Simulation summary

Task: estimate the PET-OMAD-S (machine-learned potential) result for V_{Ca} (q = 0) in trigonal Ca3Mg2Au3 (space group P-31m) (vs. pure elements, 48 atoms/cell).
Answer: defect formation energy 2.0 eV

Q: What does DFT (PBEsol) give for a neutral Mn-on-Mg antisite (next to 12 Mg) in Mg14YMn (space group P-6m2) (32-atom cell, from the pure elements)?
A: The defect formation energy is 1.2 eV.

Task: estimate the PET-OMAD-S (machine-learned potential) result for N_{i} (q = 0) in cubic Nb2MoRu (space group Fm-3m) (vs. pure elements, 32 atoms/cell).
Answer: defect formation energy -0.8 eV

Q: What does DFT (r2SCAN) give for H_{i} (q = 0) in tetragonal ordered Sr0.25Ca0.75Au (space group P4/mmm) (vs. pure elements, 32 atoms/cell)?
A: The defect formation energy is -0.1 eV.

Q: What does hybrid DFT (HSE06) give for V_{Si} (q = 0) in monoclinic Y2Cr2CSi2 (space group C2/m) (vs. pure elements, 28 atoms/cell) (remark: doubtful: it includes the strain energy of another functional's geometry)?
A: The defect formation energy is 3.5 eV.

Q: What does r2SCAN+rVV10 give for V_{Mo} (q = 0) in orthorhombic MoCoP (space group Pnma) (vs. pure elements, 24 atoms/cell)?
A: The defect formation energy is 1.0 eV.

Task: estimate the DFT (LDA) result for Cr_{Al} (q = 0) in hexagonal Ti4CrAlN2 (space group P-6m2) (vs. pure elements, 32 atoms/cell) (remark: doubtful: it includes the strain energy of another functional's geometry).
Answer: defect formation energy 2.2 eV

Q: What does DFT (PBEsol) give for V_{Ta} (q = 0) in tetragonal Ta2Nb5 (space group I4/mmm) (Nb-rich case, periodic cell with 35 atoms)?
A: The defect formation energy is 3.1 eV.

Q: What does PET-OMAD-S (machine-learned potential) give for Sc_{Pt} (q = 0) in orthorhombic ScPtAl (space group Pnma) (vs. pure elements, 24 atoms/cell)?
A: The defect formation energy is 4.0 eV.

Task: estimate the DFT (PBEsol) result for S_{Te} (q = 0) in a sheet of Bi2STeI2 (vs. pure elements, 36 atoms/cell).
Answer: defect formation energy -0.3 eV

Q: What does hybrid DFT (HSE06) give for a neutral Br vacancy in Bi3O4Br (space group P4/mmm) (32-atom cell, from the pure elements) (remark: doubtful: it includes the strain energy of another functional's geometry)?
A: The defect formation energy is 2.8 eV.

Q: What does DFT (r2SCAN) give for Ni_{i} (q = 0) in orthorhombic Y5Ni2Bi (space group Fmmm) (vs. pure elements, 32 atoms/cell)?
A: The defect formation energy is 0.4 eV.

Q: What does SevenNet-l3i5 (machine-learned potential) give for V_{O} (q = 0) in monoclinic SrHOI (space group C2/m) (vs. pure elements, 32 atoms/cell)?
A: The defect formation energy is 4.2 eV.

Q: What does hybrid DFT (HSE06) give for V_{Ba} (q = 0) in rhombohedral Ba2Pd6GeAs (space group R-3m) (vs. pure elements, 30 atoms/cell) (remark: doubtful: it includes the strain energy of another functional's geometry)?
A: The defect formation energy is 3.4 eV.

Q: What does hybrid DFT (HSE06) give for V_{N} (q = 0) (site 8 of 8) in monoclinic Hf3Zr4TiN8 (space group Cm) (vs. pure elements, 48 atoms/cell) (remark: doubtful: it includes the strain energy of another functional's geometry)?
A: The defect formation energy is 3.3 eV.

Task: estimate the MACE-MPA-0 (machine-learned potential) result for V_{Ir} (q = 0) in tetragonal UIrGa5 (space group P4/mmm) (vs. pure elements, 28 atoms/cell).
Answer: defect formation energy 2.6 eV

Task: estimate the PET-MAD-S 1.6 (machine-learned potential) result for Ar_{i} (q = 0) in tetragonal Hf12TiAl3 (space group P4/mmm) (vs. pure elements, 32 atoms/cell).
Answer: defect formation energy 6.4 eV

Q: What does hybrid DFT (HSE06) give for Sb_{Al} (q = 0) (next to 2 As and 2 Sb) in triclinic InAl3As3Sb (space group P1) (vs. pure elements, 32 atoms/cell) (remark: doubtful: it includes the strain energy of another functional's geometry)?
A: The defect formation energy is 2.6 eV.

Q: What does hybrid DFT (HSE06) give for Au_{Al} (q = 0) in rhombohedral MgScAu4Al2 (space group R-3m) (vs. pure elements, 32 atoms/cell) (remark: doubtful: it includes the strain energy of another functional's geometry)?
A: The defect formation energy is 0.2 eV.

Task: estimate the vdW-DF3-opt1 result for N_{C} (q = 0) in orthorhombic Nb3CN2 (space group Cmc21) (vs. pure elements, 24 atoms/cell) (remark: doubtful: it includes the strain energy of another functional's geometry).
Answer: defect formation energy -1.6 eV

Task: estimate the r2SCAN+SOC result for Rh_{i} (q = 0) in tetragonal La2Rh4AuAs3 (space group P-4m2) (vs. pure elements, 30 atoms/cell) (remark: doubtful: it includes the strain energy of another functional's geometry).
Answer: defect formation energy 1.7 eV

Q: What does hybrid DFT (HSE06) give for Li_{i} (q = 0) in triclinic Ge8SSe6Te (space group P1) (vs. pure elements, 32 atoms/cell) (remark: doubtful: it includes the strain energy of another functional's geometry)?
A: The defect formation energy is 0.1 eV.

Q: What does DFT (PBEsol) give for Ga_{i} (q = 0) in tetragonal Ca2ZnGa3Al4 (space group P-4m2) (vs. pure elements, 30 atoms/cell)?
A: The defect formation energy is 2.0 eV.

Task: estimate the hybrid DFT (HSE06) result for V_{S} (q = 0) (site 3 of 3) in tetragonal Y8S7 (space group I4/mmm) (S-rich case, periodic cell with 30 atoms) (remark: doubtful: it includes the strain energy of another functional's geometry).
Answer: defect formation energy 4.3 eV

Task: estimate the DFT (PBEsol) result for Fe_{Li} (q = 0) (site 4 of 4) in monoclinic Li4NbFe3O12 (space group P2) (vs. pure elements, 40 atoms/cell) (remark: not the ground state).
Answer: defect formation energy -0.5 eV

Task: estimate the SevenNet-l3i5 (machine-learned potential) result for Vac_{V} (q = 0) (site 4 of 8) in monoclinic V2IrCoSi2 (space group Pm) (vs. pure elements, 48 atoms/cell).
Answer: defect formation energy 1.3 eV

Task: estimate the MACE-MPA-0 (machine-learned potential) result for Sb_{i} (q = 0) in hexagonal SrPdSb (space group P63/mmc) (vs. pure elements, 24 atoms/cell).
Answer: defect formation energy 1.0 eV

Task: estimate the PBEsol+D3 result for Ga_{In} (q = 0) (site 1 of 3) in monoclinic In3Ga3SeTe5 (space group Cm) (vs. pure elements, 36 atoms/cell) (remark: doubtful: it includes the strain energy of another functional's geometry).
Answer: defect formation energy 0.0 eV

Q: What does r2SCAN+D3(BJ) give for V_{Sn} (q = 0) in orthorhombic Mg2SnSiN4 (space group P2221) (vs. pure elements, 32 atoms/cell) (remark: doubtful: it includes the strain energy of another functional's geometry)?
A: The defect formation energy is 7.6 eV.

Q: What does r2SCAN+rVV10 give for Ge_{i} (q = 0) in tetragonal ordered Ge0.4Si0.6 (space group I-4m2) (Si-rich case, periodic cell with 50 atoms) (remark: doubtful: it includes the strain energy of another functional's geometry)?
A: The defect formation energy is 4.5 eV.

Task: estimate the hybrid DFT (HSE06) result for V_{Ir} (q = 0) (site 4 of 5) in monoclinic RuIr (space group Cm) (Ir-rich case, periodic cell with 30 atoms) (remark: doubtful: it includes the strain energy of another functional's geometry).
Answer: defect formation energy 2.8 eV

Task: estimate the DFT (PBEsol) result for V_{Se} (q = 0) (site 3 of 3) in monoclinic MgPb4Se5 (space group C2/m) (vs. pure elements, 30 atoms/cell).
Answer: defect formation energy 2.4 eV